{"formula": "V_O in amorphous In-Zn-O (In:Zn = 1:5 at. ratio)", "case": "simulation cell of 150 atoms, sample ID 2, Fermi level at the conduction band bottom, energies vs. ½O2", "xc": "DFT-r2SCAN", "remark": "a learned potential made the glass; not checked against measurements", "formation energy at the most stable site (charge +2) [eV]": 1.22, "formation energy at the most stable site (charge 0) [eV]": 2.83}
{"formula": "a-Ga-Zn-O (Ga:Zn = 1:2) containing an H_i defect", "case": "simulation cell of 156 atoms, sample ID 1, Fermi level at the conduction band bottom, energies vs. ½H2", "xc": "DFT-HSE06", "remark": "a learned potential made the glass; not checked against measurements", "formation energy at the most stable site (charge +1) [eV]": -0.41, "formation energy at the most stable site (charge -1, counting only the hydride at -1) [eV]": 0.12, "formation energy at the most stable site (charge -1, as a hydroxyl beside two trapped electrons) [eV]": 0.12}
{"formula": "a-In-Ga-O (In:Ga = 1:5) containing an H_i defect", "case": "simulation cell of 180 atoms, sample ID 3, Fermi level at the conduction band bottom, energies vs. ½H2", "xc": "HSE06 (relaxed in HSE06)", "remark": "a learned potential made the glass; not checked against measurements; includes a lasting rearrangement of the glass", "formation energy at the most stable site (charge -1, as a hydroxyl beside two trapped electrons) [eV]": 0.34}
{"formula": "H_i in a-InGaZnO4 (quench rate 270 K/ps)", "case": "simulation cell of 168 atoms, sample ID 1, Fermi level at the conduction band bottom, energies vs. ½H2", "xc": "HISS", "remark": "a learned potential made the glass; not checked against measurements", "formation energy at the most stable site (charge +1) [eV]": -0.65, "formation energy at the most stable site (charge -1, counting only the hydride at -1) [eV]": 0.30, "formation energy at the most stable site (charge -1, as a hydroxyl beside two trapped electrons) [eV]": -0.10}
{"formula": "interstitial H in amorphous In-Ga-Zn oxide (In:Ga:Zn = 2:1:1)", "case": "171-atom sample no. 7, Fermi level at the conduction band minimum, against ½H2", "xc": "DFT-HSE06", "remark": "a learned potential made the glass; not checked against measurements", "formation energy at the most stable site (charge +1) [eV]": -1.18, "formation energy at the most stable site (charge -1, counting only the hydride at -1) [eV]": 0.63}
{"formula": "V_O in amorphous Ga-Zn-O (Ga:Zn = 1:5 at. ratio)", "case": "simulation cell of 150 atoms, sample ID 1, Fermi level at the conduction band bottom, energies vs. ½O2", "xc": "DD-PBE0", "remark": "a learned potential made the glass; not checked against measurements; corrected for the glass's own relaxation", "formation energy at the most stable site (charge +2) [eV]": 3.79}
{"formula": "an O vacancy in amorphous Ga-Zn oxide (Ga:Zn = 2:1)", "case": "168-atom sample no. 7, Fermi level at the conduction band minimum, against ½O2", "xc": "DFT-HSE06", "remark": "a learned potential made the glass; not checked against measurements", "formation energy at the most stable site (charge 0) [eV]": 2.92}
{"formula": "interstitial H in amorphous In-Ga-Zn oxide (In:Ga:Zn = 1:3:2)", "case": "168-atom sample no. 3, Fermi level at the conduction band minimum, against ½H2", "xc": "DD-PBE0", "remark": "a learned potential made the glass; not checked against measurements", "formation energy at the most stable site (charge +1) [eV]": -0.55, "formation energy at the most stable site (charge -1, counting only the hydride at -1) [eV]": 0.21, "formation energy at the most stable site (charge -1, as a hydroxyl beside two trapped electrons) [eV]": -0.35}
{"formula": "H at an interstitial site in amorphous In-Ga-Zn oxide (In:Ga:Zn = 3:1:2 at. ratio)", "case": "simulation cell of 168 atoms, sample ID 6, Fermi level at the conduction band bottom, energies vs. ½H2", "xc": "HISS", "remark": "a learned potential made the glass; not checked against measurements; includes a lasting rearrangement of the glass", "formation energy at the most stable site (charge -1, as a hydroxyl beside two trapped electrons) [eV]": 0.68}
{"formula": "V_O in amorphous In-Ga-O (In:Ga = 3:1 at. ratio)", "case": "simulation cell of 180 atoms, sample ID 8, Fermi level at the conduction band bottom, energies vs. ½O2", "xc": "DD-PBE0", "remark": "a learned potential made the glass; not checked against measurements; corrected for the glass's own relaxation", "formation energy at the most stable site (charge +2) [eV]": 1.72}
{"formula": "H at an interstitial site in amorphous In-Ga-Zn oxide (In:Ga:Zn = 4:1:1 at. ratio)", "case": "simulation cell of 174 atoms, sample ID 1, Fermi level at the conduction band bottom, energies vs. ½H2", "xc": "DD-PBE0", "remark": "a learned potential made the glass; not checked against measurements; includes a lasting rearrangement of the glass", "formation energy at the most stable site (charge -1, as a hydroxyl beside two trapped electrons) [eV]": -0.02}
{"formula": "H at an interstitial site in amorphous In-Ga-Zn oxide (In:Ga:Zn = 1:3:6 at. ratio)", "case": "simulation cell of 154 atoms, sample ID 2, Fermi level at the conduction band bottom, energies vs. ½H2", "xc": "HSE06 (relaxed in HSE06)", "remark": "a learned potential made the glass; not checked against measurements", "formation energy at the most stable site (charge +1) [eV]": -0.84, "formation energy at the most stable site (charge -1, counting only the hydride at -1) [eV]": 0.37, "formation energy at the most stable site (charge -1, as a hydroxyl beside two trapped electrons) [eV]": -0.09}
{"formula": "V_O in amorphous Ga-Zn-O (Ga:Zn = 5:1 at. ratio)", "case": "simulation cell of 174 atoms, sample ID 4, Fermi level at the conduction band bottom, energies vs. ½O2", "xc": "HISS", "remark": "a learned potential made the glass; not checked against measurements", "formation energy at the most stable site (charge +2) [eV]": 5.09, "formation energy at the most stable site (charge 0) [eV]": 2.85}
{"formula": "vacant O site in amorphous In–Ga–Zn oxide (In:Ga:Zn = 2:3:1)", "case": "simulation cell of 174 atoms, sample ID 4, Fermi level at the conduction band bottom, energies vs. ½O2", "xc": "HSE06 (relaxed in HSE06)", "remark": "a learned potential made the glass; not checked against measurements", "formation energy at the most stable site (charge 0) [eV]": 2.57}
{"formula": "V_O in amorphous In-Zn-O (In:Zn = 2:1 at. ratio)", "case": "simulation cell of 168 atoms, sample ID 3, Fermi level at the conduction band bottom, energies vs. ½O2", "xc": "DFT-r2SCAN", "remark": "a learned potential made the glass; not checked against measurements; corrected for the glass's own relaxation", "formation energy at the most stable site (charge +2) [eV]": 1.09}
{"formula": "interstitial H in amorphous In-Ga-Zn oxide (In:Ga:Zn = 1:2:1)", "case": "171-atom sample no. 6, Fermi level at the conduction band minimum, against ½H2", "xc": "HISS", "remark": "a learned potential made the glass; not checked against measurements", "formation energy at the most stable site (charge +1) [eV]": -0.40, "formation energy at the most stable site (charge -1, counting only the hydride at -1) [eV]": 0.41}